DFT results

Ba₅SrCa₅ [P-6m2] | DFT (r2SCAN) | Ba 5d projected DOS at the Fermi level (states/eV per Ba atom): 0.79 | Sr 4d projected DOS at the Fermi level (states/eV per Sr atom): 0.47 | Ca 3d projected DOS at the Fermi level (states/eV per Ca atom): 0.38
Mg₂AuZn [P4/mmm] | DFT (r2SCAN) | Au 5d projected DOS at the Fermi level (states/eV per Au atom): 0.041 | Zn 3d projected DOS at the Fermi level (states/eV per Zn atom): 0.004
Co₃FeS₈ [R-3] | DFT (r2SCAN) | Co 3d projected DOS at the Fermi level (states/eV per Co atom): 0.54 | Fe 3d projected DOS at the Fermi level (states/eV per Fe atom): 0.35 | S 3p projected DOS at the Fermi level (states/eV per S atom): 0.18
La2Pd4InSb3 [P-4m2] | DFT (r2SCAN) | La 5d projected DOS at the Fermi level (states/eV per La atom): 0.50 | La 4f projected DOS at the Fermi level (states/eV per La atom): 0.10 | Pd 4d projected DOS at the Fermi level (states/eV per Pd atom): 0.22 | In 5s projected DOS at the Fermi level (states/eV per In atom): 0.097 | In 5p projected DOS at the Fermi level (states/eV per In atom): 0.30 | Sb 5s projected DOS at the Fermi level (states/eV per Sb atom): 0.030
ordered Ba₀.₅Sr₀.₅MgIn [P-3m1] | DFT (r2SCAN) | Ba 5d projected DOS at the Fermi level (states/eV per Ba atom): 0.60 | Sr 4d projected DOS at the Fermi level (states/eV per Sr atom): 0.42 | In 5s projected DOS at the Fermi level (states/eV per In atom): 0.017 | In 5p projected DOS at the Fermi level (states/eV per In atom): 0.71
ordered YAu₂Ga₀.₅Al₁.₅ [P-4m2] | DFT (r2SCAN) | Y 4d projected DOS at the Fermi level (states/eV per Y atom): 0.82 | Au 5d projected DOS at the Fermi level (states/eV per Au atom): 0.091 | Ga 4s projected DOS at the Fermi level (states/eV per Ga atom): 0.023 | Ga 4p projected DOS at the Fermi level (states/eV per Ga atom): 0.26 | Al 3p projected DOS at the Fermi level (states/eV per Al atom): 0.38
ScAg2Bi [P4/mmm] | DFT (r2SCAN) | Sc 3d projected DOS at the Fermi level (states/eV per Sc atom): 0.61 | Ag 4d projected DOS at the Fermi level (states/eV per Ag atom): 0.037 | Bi 6s projected DOS at the Fermi level (states/eV per Bi atom): 0.009 | Bi 6p projected DOS at the Fermi level (states/eV per Bi atom): 0.12
Mg₃Zn₂Ga [P4/mmm] | DFT (r2SCAN) | Zn 3d projected DOS at the Fermi level (states/eV per Zn atom): 0.004 | Ga 4s projected DOS at the Fermi level (states/eV per Ga atom): 0.11 | Ga 4p projected DOS at the Fermi level (states/eV per Ga atom): 0.42
ZrNiPt [Cmcm] | DFT (r2SCAN) | Zr 4d projected DOS at the Fermi level (states/eV per Zr atom): 0.95 | Ni 3d projected DOS at the Fermi level (states/eV per Ni atom): 0.32 | Pt 5d projected DOS at the Fermi level (states/eV per Pt atom): 0.33
Sc₇Ir₂Te₂ [Imm2] | DFT (r2SCAN) | Sc 3d projected DOS at the Fermi level (states/eV per Sc atom): 0.68 | Ir 5d projected DOS at the Fermi level (states/eV per Ir atom): 0.17 | Te 5s projected DOS at the Fermi level (states/eV per Te atom): 0.006 | Te 5p projected DOS at the Fermi level (states/eV per Te atom): 0.030
Sc₄GeSe₃ [Cmmm] | DFT (r2SCAN) | Sc 3d projected DOS at the Fermi level (states/eV per Sc atom): 0.69 | Ge 4s projected DOS at the Fermi level (states/eV per Ge atom): 0.003 | Ge 4p projected DOS at the Fermi level (states/eV per Ge atom): 0.080 | Se 4p projected DOS at the Fermi level (states/eV per Se atom): 0.058
La₂Mg₁₇ [P6₃/mmc] | DFT (r2SCAN) | La 5d projected DOS at the Fermi level (states/eV per La atom): 1.39 | La 4f projected DOS at the Fermi level (states/eV per La atom): 0.097